Calculated properties

TiRu2Al in P4/mmm, no. 123, (1 1 0) surface plane, 8.5 Å thick; r2SCAN; N(E) within ~0.2 eV of EF: 0.580 states/eV per atom
SrZn5 in P6/mmm, no. 191; PW91; N(E) within ~0.4 eV of EF: 0.373 states/eV per atom
diamond cubic Si in Fd-3m, (110) surface, 3.8 Å film, hydrogen-capped; PBEsol; ionisation energy: 5.08 eV
Zn5S3SeTe in Imm2, no. 44; PBE; computed direct band gap: 1.038 eV
cubic CeO2, La replacing Ce (La(Ce)), x_La = 25%; PBE+D3 (remark: doubtful); net spin magnetic moment per cell: 0.000 μ_B; highest spin magnetic moment among all atomic sites: 0.000 μ_B
MoCoNiSi6 in I4mm, no. 107; MACE-MPA-0 (machine-learned potential); formation energy from the elements: -0.27 eV atom⁻¹
Ni in Fm-3m, (111) surface, 5.9 Å film; PBE (remark: doubtful: it includes the strain energy of another functional's geometry); surface energy σ: 2.19 J/m2; vs experiment: Ni (Fm-3m): mean surface energy 2.28 J/m² (solid-vapor surface)
InGa5Se4S2 in Cm; PET-OMat-S+D3(BJ) (machine-learned potential); formation energy from the elements: -0.59 eV atom⁻¹
ReO3-type ScF3; PBE; total (electronic + ionic) dielectric constant: 8.7
WMoSe3Te in Pmc21; HSE06@PBE; computed direct band gap: 1.387 eV
AlB2-type CaGa2; PBE; volume per atom: 23.4 Å^3/atom
half-Heusler MgCuSb in F-43m, no. 216, Hg replacing Cu (Hg(Cu)), substitution level 1/8; revPBE; N(E) within ~0.4 eV of EF: 0.164 states/eV per atom